Co(0001) (clean surface), full inhibitor layer of trimethoxy(propyl)silane (bound by Si(nPr)(OMe)3 → SiC6H15O3* + ½ H2), 1.47 nm² cell, 1.4 molecules per nm²
functional: r2SCAN+rVV10
remark: a molecule has in effect broken
average Si-Co distance in the surface bonds: 2.49 Å
average C-Co distance in the surface bonds: 2.08 Å
average O-Co distance in the surface bonds: 2.17 Å
average Bader charge on each molecule's largest adsorbed fragment: -0.60 e
Δμ per cell vs. the uninhibited surface (positive for positive end outward): 1.53 e Å